- Rb2LiRhBr6 (space group P-3m1), (11-20) surface, 14.5 Å film: HSE06 electron affinity 3.96 eV